Calculated properties

a-InGaZnO4 (low density, 5.24 g/cc), O atom (bonded to 1 In, 1 Ga and 1 Zn; to 1 In, 1 Ga and 2 Zn without the defect; 2.06 Å from the defect) at interstitial H (charge +1; as a hydroxyl; nearest metals Ga at 2.4 Å, Zn at 2.5 Å, In at 2.9 Å, Zn at 2.9 Å and Zn at 3.0 Å)
functional: r²SCAN
remark: not checked against measurements; a learned potential made the glass; includes a lasting rearrangement of the glass; without the cell's charged background, about 0.2 eV higher per unit of positive charge; with the core hole its sign may differ
O 1s BE shift (initial state only) vs. mean O BE of the defect-free film: -0.10 eV
O 1s binding energy shift in the initial-state approximation, relative to the same atom without the defect: -0.15 eV